{"compound": "intermetallic Fe9BeAl17", "space_group": "P4/mmm, No. 123", "method": "r²SCAN+DMFT at 600 K with a fixed double counting", "share of the density of states projected onto magnetic ions at the poorer gap edge in dynamical mean-field theory (0 if there is no gap or a wide band sets it) [%]": 0.00}